formula, symmetry, case, theory, remark, distance from the Ge defect atom to the nearest Si site of the perfect lattice [Å]
NiSi2, Fm-3m, "one added atom of germanium, having replaced one Si by kick-out, that Si pushed off its site", r2SCAN meta-GGA, the real crystal may never be dilute in its defects, 0.20